DD-RSH-CAM predicts that substitutional vanadium on the Al site in cubic indium aluminum arsenide InAl3As4 in P-43m, no. 215 (an ordered alloy) (remark: this method missed its lab check on levels) has a zero-phonon energy for hole capture at a centre of charge -1 of 1.29 eV, a Franck–Condon shift for hole capture at charge -1 of 0.22 eV, an average phonon energy for hole capture in charge state -1 of 27 meV, a Huang–Rhys factor (lower bound) for hole capture in the -1 charge state of 7.9, a classical energy barrier for hole capture by multiphonon emission at charge -1 of 1.33 eV and a luminescence band maximum for radiative capture of a hole by the defect with charge -1 of 1.07 eV.
HSE06 predicts that a technetium-for-zinc substitution in wurtzite ZnO in #186 (charge +3, spin 1, about C3v symmetry, nucleus: O with 3 Zn at 1.97 Å and 1 Tc at 2.11 Å, 2.11 Å from the atom with the most spin) has a ¹⁷O A-tensor eigenvalue of smallest magnitude of 1.91 MHz, an intermediate-magnitude principal value of the ¹⁷O hyperfine tensor of 1.91 MHz, a principal component of A(¹⁷O) with the largest absolute value of 5.56 MHz and a core spin-polarisation contribution to A_iso(¹⁷O) of -0.28 MHz.
r²SCAN predicts that the Zn–F complex (Zn(Si)–F(i)) in silicon (in its lowest form at each charge) has an Ω_rel at q = 0 of 14.7 Å3, a minimum dE_f/dε over defect orientations for biaxial tensile strain in the (001) plane, charge state 0 of -114 meV/%, a largest (most positive or least negative) strain derivative of the formation energy among defect orientations, (001) biaxial tension, q = 0 of -112 meV/%, a rate of change of the formation energy with uniaxial-stress tensile strain along [110], q = 0, lowest value over orientations of -108 meV/% and a highest slope of formation energy vs. tensile strain among defect orientations, uniaxial stress along [110], charge 0 of 3 meV/%.
PBEsol on r2SCAN geometries gives niobium interstitial in amorphous Ru37Ta37N26 (relaxed from the largest voids, mean over sites) (remark: not checked against measurements; a learned potential made the glass) a heat of solution relative to bulk Nb of -0.19 eV.
harmonic transition-state theory on r2SCAN+rVV10//rev-vdW-DF2 gives the reaction N2H4* → 2 NH2* on Mo(321) precovered with 10.8 F per nm² (1.11 nm² cell) (remark: the same calculation in rev-vdW-DF2 missed its lab check on clean surfaces' barriers; any barrier to entering the layer is left out) a log₁₀ of the reaction probability per gas-surface collision at 300 °C, without blocking by the layer of 0.0.
HSE06 predicts that the Si–vacancy complex (Si(Zr)–V(O)) in monoclinic zirconia (charge +1, spin 1/2, on the O site with 3 Zr at a mean 2.09 Å, about C1 symmetry, nucleus: Zr with 6 O at 2.04 to 2.35 Å, 3.82 Å from the atom with the most spin) (remark: hardly checked against measurements for such a metal; this charge is never the stable one; much of the isotropic part may be the PAW potential's error; the isotropic part is numerically unsure by about 3 MHz; the orbital term is left out, and may be large; the isotropic part lacks core polarization) has a ⁹¹Zr hyperfine interaction tensor eigenvalue closest to zero of -107 MHz, an intermediate-magnitude principal value of the ⁹¹Zr hyperfine tensor of -116 MHz and a ⁹¹Zr hyperfine interaction tensor eigenvalue of greatest magnitude of -148 MHz.
r²SCAN predicts that an O atom (bonded to 1 Ga and 3 Zn; 2.62 Å from the defect) at an O vacancy holding one H (charge +1; as H on metal; the missing O was bonded to 1 Ga and 3 Zn; nearest metals Zn at 1.7 Å, Zn at 2.0 Å, Ga at 2.1 Å, Zn at 2.9 Å and Ga at 3.4 Å) in amorphous ternary oxide containing gallium and zinc in a mole ratio of 1 to 1 (remark: not checked against measurements; a learned potential made the glass; without the cell's charged background, about 0.2 eV higher per unit of positive charge; with the core hole its sign may differ) has an initial-state O 1s core-level binding energy shift relative to the O average in the defect-free film of 0.56 eV and an initial-state O 1s core-level binding energy shift relative to the same atom in the defect-free structure of 0.34 eV.
RPBE//rev-vdW-DF2 predicts that Al(N(CH3)2)2Br* → Al(N(CH3)2)2* + Br* on the Al-terminated D0₂₃ ZrAl3(110) surface has a barrier height from the adsorbed reactant to the transition state of 0.15 eV and a transition-state energy referenced to the vapor-phase reactant of -1.36 eV.
harmonic transition-state theory on rev-vdW-DF2 gives SiH3Cl* → SiH3* + Cl* on Si-terminated PtSi(011) (b < a < c) with 17.7 Pt nm⁻² preadsorbed (1.58 nm² cell) (remark: this method missed its lab check on clean surfaces' barriers; a bond is so stretched that an adsorbate may be little more than its pieces; the path may rise further; only an estimate, as no saddle converged; further bonds break past the saddle) a log10(k_rev/s⁻¹) at 300 °C, per site at unit coverages of 2.4.
LAK on r2SCAN geometries predicts that a Zn atom (bonded to 4 O at 1.92 to 2.00 Å) (the lower in coupling of 2 such) in amorphous ternary oxide containing indium and zinc in a mole ratio of 1 to 5 (defect-free, quenched sample 5) (remark: such values missed their lab check; a learned potential made the glass) has a C_Q (e²qQ/h) of ⁶⁷Zn of -15.8 MHz.
transition-state theory on HSE06-D3(BJ)//r2SCAN+rVV10 with a ωB97M-V cluster correction predicts that the reaction O-Ti(C5H5)(NMe2)2* + H2O → O-Ti(C5H5)(NMe2)(OH)* + HNMe2 (co-reactant's ligand exchange; following O-H* + TiCp(NMe2)3 → O-Ti(C5H5)(NMe2)2* + HNMe2; the grafted Ti is bonded to one O of the surface) on α-cristobalite SiO2(101) surface with 4.9 single silanol groups/nm² (1.63 nm² cell) (remark: r2SCAN+rVV10 missed its lab check on barriers; a higher saddle may lie on the way; a lower path may exist) has a log10(k_f/s⁻¹) at 300 °C starting from the adsorbed pre-reaction complex of 4.6 and a log10(k_f/s⁻¹) at 400 °C starting from the adsorbed pre-reaction complex of 5.8.
HSE06 ΔSCF gives a Si atom (bonded to 3 N at 1.71 to 1.75 Å; 1.8 Å from the defect's centre; 1.6 Å into the amorphous Si3N4 from the interface at the metal face (0001) of Al0.25Ga0.75N) at an N vacancy (charge +1; 1.2 Å into the amorphous Si3N4 from the interface at the metal face (0001) of Al0.25Ga0.75N) in a stack of Si3N4 on the polar faces of Al0.25Ga0.75N (remark: atoms' shifts narrowly missed their lab check; one small model of the interface; the frozen core made Si's shifts 12% too large in test molecules) a silicon 2p binding energy minus its average over the interior of the amorphous Si3N4 lacking the defect of 0.03 eV.
r²SCAN predicts that a Ga vacancy with added 3 H near the interface of Al2O3 on GaN(0001) (0.8 Å into the GaN from interface 1, the Ga face, (0001), of GaN against Al2O3) (remark: one site in one model; not checked against measurements) has a binding energy relative to 3 free H atoms (positive if bound), Fermi level at mid-gap of GaN of 13.45 eV.
PBE0-D3(BJ)/SMD//B3LYP-D4 gives the aqueous cleavage of the Si-O bond of Si(CH3)(OH)2-OH (a cluster model of a low-k organosilicate) by water (3 further explicit waters, in pure water, associative path) (remark: this method missed its lab check) a G(reactant complex) − G(separated reactants) at 25 °C of 9.0 kJ mol⁻¹, a G(adduct intermediate) − G(separated reactants) at 25 °C of 110.4 kJ mol⁻¹ and a free energy of the product complex with respect to the isolated reactants at 25 °C of 8.4 kJ mol⁻¹.
PBEsol on HSE06 geometries predicts that the Lu–S complex (Lu(Hf)–S(O)) in m-hafnium oxide (charge 0, spin 1/2, on the O site with 3 Hf at a mean 2.08 Å, about C1 symmetry, nucleus: O with 3 Hf at 2.06 to 2.23 Å and 1 S at 2.35 Å, 2.35 Å from the atom with the most spin) (remark: this charge is never the stable one) has an isotropic ¹⁷O hyperfine constant A_iso of -36.5 MHz, a ¹⁷O dipolar hyperfine coupling T (A∥ = a_iso + 2T) of -41.0 MHz, a ¹⁷O quadrupolar coupling constant C_Q of -2.79 MHz and a spin density integrated over the atom's Voronoi cell of 0.258 electrons.
r²SCAN gives the C–Zr complex (C(O)–Zr(Al)) in α-alumina (charge +1) (remark: such values missed their lab check) an O 1s binding energy shift relative to defect-free bulk in the initial-state approximation (single atom 4.6 Å from the defect centre) of 0.56 eV and an O 1s binding energy shift relative to defect-free bulk in the initial-state approximation (single atom 5.4 Å from the defect centre) of 0.57 eV.
r2SCAN on HSE06 geometries predicts that Zr on La's site in hexagonal La2O3 in P-3m1 (charge 0, spin 1/2, about Cs symmetry, nucleus: O with 1 Zr at 2.15 Å and 3 La at 2.32 to 2.37 Å, 2.15 Å from the atom with the most spin) (remark: this charge is never the stable one; in a test radical the isotropic part was over 25% off the all-electron value) has an isotropic ¹⁷O hyperfine constant A_iso of -8.80 MHz and a ¹⁷O dipolar hyperfine coupling T (A∥ = a_iso + 2T) of -6.08 MHz.
ωB97M-V//ωB97X-D3(BJ) predicts that gaseous Y(NH2)(NMe2) (name: amido(dimethylamido)yttrium) (remark: not checked against measurements) has an AIE of 5.23 eV.
r²SCAN predicts that a Zn atom (bonded to 4 O; 3.44 Å from the defect) at an O vacancy with one H 2.4 Å away (charge -1; as H on metal; the missing O was bonded to 1 In and 2 Zn; the metals nearest to the vacant site are Zn at 1.5 Å, Zn at 1.6 Å, In at 2.4 Å, Zn at 2.8 Å and Zn at 2.9 Å) in amorphous oxide with a metal composition of In:Ga:Zn = 5:1:6 (remark: such values missed their lab check; a learned potential made the glass; it may ionize in a larger cell; metals trap two of the electrons, and in HSE06 such forms are almost never as stable as charge +1) has a C_Q (e²qQ/h) of ⁶⁷Zn of 26.5 MHz and an electric-field-gradient (EFG) asymmetry η of 0.39.
r2SCAN molecular dynamics gives one impact of a neutral 25 eV Ar atom on initially clean W(110) carrying 7.1 Cl per square nanometre (incident along the normal, aimed at a point 0.1 Å from the highest atom, which is Cl, on a line that passes 0.08 Å from Cl 1.9 Å above the top and 1.30 Å from W 0.1 Å below the top, slab at 0 K, depths below the host's highest atom, negative above it) (remark: one trajectory, not a mean) a projectile depth d(t = 78.7 fs) of -3.31 Å, a projectile depth d(t = 104.5 fs) of -3.82 Å, a projectile depth d(t = 125.9 fs) of -4.30 Å, a projectile depth d(t = 148.3 fs) of -4.81 Å, a projectile depth d(t = 170.6 fs) of -5.31 Å and a projectile depth d(t = 192.9 fs) of -5.81 Å.
r²SCAN gives a Zn atom (bonded to 4 O; 3.41 Å from the defect) at an O vacancy (charge +2; the missing O was bonded to 2 Ga and 1 Zn; nearest metals Ga at 2.3 Å, Ga at 2.5 Å, Ga at 2.6 Å, Zn at 3.1 Å and Ga at 3.4 Å) in amorphous ternary oxide containing gallium and zinc in a mole ratio of 2 to 1 (remark: not checked against measurements; a learned potential made the glass; without the cell's charged background, about 0.2 eV higher per unit of positive charge; with the core hole its sign may differ) an initial-state Zn 1s core-level binding energy shift relative to the Zn average in the defect-free film of 0.06 eV and an initial-state Zn 1s core-level binding energy shift relative to the same atom in the defect-free structure of -0.03 eV.
PBEsol predicts that a 6-atom Bi cluster on bare GaAs(110) (lowest form found, unreacted with the surface) (remark: the same calculation in r2SCAN+rVV10 missed its lab check) has a cluster binding energy per atom vs. separated adatoms on the surface (positive = bound) of 0.78 eV, an energy cost of splitting off one atom as an isolated adatom of 1.22 eV, an E_bind per atom, free-atom reference (positive = stable) of 2.91 eV, an E_4 + E_2 − E_N (adsorbed clusters, N the total number of atoms) of 0.93 eV and an E_3 + E_3 − E_N (adsorbed clusters, N the total number of atoms) of 1.87 eV.
r2SCAN+rVV10 predicts that the ligand transfer F* + SiCl3(CH3) → Cl* + SiFCl2(CH3), which hands Cl to a top Mg atom (originally bonded to 5 F) on MgF2(110) (1.58 nm² cell) (remark: not checked against measurements; the ligand ends on another atom) has an energy change from the most tightly bound state found to the separated products of 1.17 eV.
r²SCAN predicts that diffusion of the pair of substitutional Cl and a vacancy on Si sites along the coincidence interface of tetragonal MoSi2(110) with Ta-terminated WC-type TaN(0001) (matched at 4:9 surface cells, rotated by 0.1°, TaN strained by 2.8% and 2.5%) (remark: this method missed its lab check; an idealized interface; may depend on the cell's width) has an activation energy for migration along [-111] of 3.00 eV, an in-plane diffusion barrier normal to [-111] of 3.00 eV, an excess migration barrier over bulk for the easiest direction of 1.48 eV and a migration barrier in the easiest direction minus the bulk's, plus the segregation energy of -0.74 eV.
HSE06 on r2SCAN geometries predicts that an O atom (bonded to 1 In and 3 Zn; 3.18 Å from the defect) at interstitial H (charge +1; as a hydroxyl; nearest metals Zn at 2.3 Å, Zn at 2.4 Å, Zn at 2.5 Å, Ga at 2.6 Å and In at 2.9 Å) in melt-quenched amorphous InGaZnO4 (quench rate 3 K/ps) (remark: such values missed their lab check; a learned potential made the glass; includes a lasting rearrangement of the glass) has a nuclear quadrupole coupling constant C_Q of ¹⁷O of -3.14 MHz.
r²SCAN gives P hopping between interstitial positions in orthorhombic nickel monosilicide in Pnma, no. 62 (at rest P takes a site of Si and pushes that atom out, at the highest saddle for diffusion in three dimensions, P next to 4 Si and 5 Ni, host Si displaced off the lattice sites) (remark: rough, from a coarse k-mesh) a defect relaxation volume of 19.3 Å3.
r²SCAN predicts that cleavage along the (101) plane of tetragonal niobium trialuminide in I4/mmm, no. 139 (D022 structure, with a stepped cut in a cell of 5.07 × 7.42 Å at 73°) (remark: not checked against measurements; r2SCAN probably overstates the clean faces' magnetism) has a relaxed W_sep (two-surface total, lowest-energy r2SCAN geometry found) of 4.18 J m⁻².
RPBE//rev-vdW-DF2 predicts that the reaction Al(hfac)* → Al* + hfac* on Rh(100) (hfac: hexafluoroacetylacetonate) (remark: a lower path, on which other bonds change too, may exist) has a barrier height from the adsorbed reactant to the transition state of 1.27 eV.
PBEsol on r2SCAN geometries predicts that Ta migration by the vacancy mechanism in HfB2 in P6/mmm (on Hf's site, paired with a vacancy of Hf) (remark: not checked against measurements; activation energies built on it missed their lab check) has an E_m in the (001) plane of 7.48 eV, an upper bound on the migration barrier for three-dimensional diffusion of 9.18 eV and an E_saddle,max (solute hops) − E_min (solute–vacancy pair) of 7.48 eV.
PBEsol on HSE06 geometries predicts that Nb on Ga's site in wurtzite GaN in P63mc (charge +1, spin 1/2, about C1 symmetry, nucleus: Nb with 4 N at 1.98 to 2.05 Å, part of the defect and with the most spin) (remark: transition-metal guests' couplings missed their lab check; the orbital term is left out, and may be large) has a dipolar ⁹³Nb hyperfine coupling T (A∥ = A_iso + 2T) of -85.4 MHz.
r²SCAN gives Pt hopping between interstitial positions in tetragonal tantalum nitride Ta4N3 in I4/mmm, no. 139 (vacancy-ordered rock-salt structure) (remark: not checked against measurements; the ideal crystal is unstable in this method; a lower path may be missing) an E_m in the (001) plane of 3.87 eV, an upper bound on the migration barrier for three-dimensional diffusion of 4.33 eV and a solution energy at the highest saddle point, relative to bulk Pt of 8.51 eV.
PBEsol on HSE06 geometries predicts that the P–Ti complex (P(Si)–Ti(Hf)) in tetragonal hafnium silicate in I4_1/amd, no. 141 (charge -1, spin 1, about Cs symmetry, nucleus: Ti with 7 O at 2.13 to 2.46 Å, part of the defect and with the most spin) (remark: not checked against measurements; the sign means little, as η is near 1) has a nuclear quadrupole coupling constant C_Q of ⁴⁷Ti of -52.7 MHz.